Formula  System  Theory  Remark  Energy relative to the preferred form with site symmetry -6m2 [eV]  Mean NN distance dNN of Fe [Å]  Distance from Fe to its closest neighboring atom [Å]  Longest Fe nearest-neighbor bond length [Å]  Deviation of the iron position from the ideal site [Å]
2H-WSe2 (space group P63/mmc) with Fe replacing 4.17% of the W atoms (6.7×10²⁰ cm⁻³)  bulk layered crystal, periodic array of neutral dopants, at the undoped r2SCAN+rVV10 lattice, third-lowest competing form, site symmetry mm2  r2SCAN+rVV10  not checked against measurements  0.280  2.416  2.346  2.451  0.26